First-principles data

## the aqueous cleavage of the Si-N bond of Si(NH2)3-NH2 (a cluster model of silicon nitride) by HCl, 3 further explicit waters, etchant at 1 mol/L, its parts already together, direct path with no adduct
B3LYP-D4/C-PCM results
remark: this method missed its lab check; a lower path may exist; ωB97M-V's Si-N barriers are far below those from measured etch rates
Gibbs free energy increase at 25 °C between the two points that define the ωB97M-V barrier: 64.4 kJ/mol

## aqueous-phase scission of the Si-O linkage by H₃PO₄ in the Si(CH₃)₂(OH)-OSi(OH)₃ cluster representing a low-κ SiCOH dielectric, 3 extra explicit H2O, [etchant] = 1 M, direct route, no adduct
B3LYP-D4/C-PCM results
remark: this method missed its lab check
Gibbs free energy increase at 25 °C between the two points that define the ωB97M-V barrier: 101.0 kJ/mol

## the aqueous cleavage of the Si-O bond of Si(OH)3-OSiH3 (a cluster model of SiO2) by water (helped by NH4⁺), 3 further explicit waters, etchant at 1 mol/L, associative path
B3LYP-D4/C-PCM results
remark: this method missed its lab check
Gibbs free energy increase at 25 °C between the two points that define the ωB97M-V barrier: 90.8 kJ/mol

## cleavage of the Ge–O bond by HBr in water for the Ge(OH)₃-OSiH₃ cluster model of oxidized SiGe, associative mechanism, 3 additional explicit waters, preformed etchant complex at 1 mol/L
B3LYP-D4/C-PCM results
remark: this method missed its lab check
Gibbs free energy increase at 25 °C between the two points that define the ωB97M-V barrier: 40.7 kJ/mol

## oxidative attack of H₂O₂ in water on the Si–Si bond of Si(OH)F-Si at a (100)-type edge of the hydrogen-terminated Si10 cage model of silicon, 3 extra explicit H2O, [etchant] = 1 M, multistep oxidation pathway
B3LYP-D4/C-PCM results
remark: this method missed its lab check
Gibbs free energy increase at 25 °C between the two points that define the ωB97M-V barrier: 68.3 kJ/mol

## Si–H bond cleavage in the silicon cluster model SiH(SiH₃)₂-H by OH⁻ in aqueous solution, 3 additional explicit water molecules, 1 M etchant, associative mechanism
B3LYP-D4/C-PCM results
remark: this method missed its lab check
Gibbs free energy increase at 25 °C between the two points that define the ωB97M-V barrier: 90.2 kJ/mol

## breaking of the Si-O bond in a cluster model of SiO₂, Si(OSiH₃)F₂-OSiH₃, on reaction with F⁻ in the aqueous phase, 3 additional explicit water molecules, 1 M etchant, associative mechanism
B3LYP-D4/C-PCM results
remark: this method missed its lab check
Gibbs free energy increase at 25 °C between the two points that define the ωB97M-V barrier: 55.3 kJ/mol

## aqueous cleavage of the Ge-H bond of GeH(GeH3)2-H (a cluster model of germanium) by HF2⁻ with NH4⁺, 3 extra explicit H2O, [preassociated etchant] = 1 M, direct route, no adduct
B3LYP-D4/C-PCM results
remark: this method missed its lab check; ωB97M-V's barriers for Ge and SiGe are far above those from measured etch rates
Gibbs free energy increase at 25 °C between the two points that define the ωB97M-V barrier: 133.2 kJ/mol

## the aqueous cleavage of the Ge-H bond of GeH(GeH3)2-H (a cluster model of germanium) by OH⁻, no further explicit waters, etchant at 1 mol/L, direct path with no adduct
B3LYP-D4/C-PCM results
remark: this method missed its lab check; rough, as its top isn't a saddle; with so few waters the separated reactants lie too high, so the etchant seems too reactive; ωB97M-V's barriers for Ge and SiGe are far above those from measured etch rates
Gibbs free energy increase at 25 °C between the two points that define the ωB97M-V barrier: 97.0 kJ/mol

## the aqueous cleavage of the Si-N bond of Si(NH2)-NH at a corner of the cage Si4(NH)6, whose other corners bear H (a cluster model of silicon nitride) by acid hydrolysis with H3O⁺, 3 further explicit waters, etchant at 1 mol/L, associative path
B3LYP-D4/C-PCM results
remark: this method missed its lab check; ωB97M-V's Si-N barriers are far below those from measured etch rates
Gibbs free energy increase at 25 °C between the two points that define the ωB97M-V barrier: 28.1 kJ/mol

## NH₂O⁻-induced Si–Si cleavage of Si(SiH₃)(OH)₂-SiH₃ in water (cluster model for Si), 3 additional explicit water molecules, 1 M etchant, associative mechanism
B3LYP-D4/C-PCM results
remark: this method missed its lab check
Gibbs free energy increase at 25 °C between the two points that define the ωB97M-V barrier: 48.9 kJ/mol

## aqueous-phase scission of the Si-O linkage by HF in the Si(OSiH₃)₂(CH₃)-OSiH₃ cluster representing a low-κ SiCOH dielectric, 3 additional explicit water molecules, 1 M etchant, associative mechanism
B3LYP-D4/C-PCM results
remark: this method missed its lab check
Gibbs free energy increase at 25 °C between the two points that define the ωB97M-V barrier: 86.4 kJ/mol